With HSE06, we obtain for a substitutional Al impurity at the Ga site neighboring a F interstitial defect in indium gallium zinc oxide [P2/m, No. 10] (cation-ordered supercell, global-minimum configuration found per charge state) (remark: the supercell may bias an open shell's anisotropy; not checked against measurements) a lowest principal value of the elastic dipole (positive if it expands the crystal) (charge 0) of 3.1 eV, a middle principal value of the elastic dipole (positive if it expands the crystal) (charge 0) of 10.9 eV and a highest principal value of the elastic dipole (positive if it expands the crystal) (charge 0) of 12.9 eV.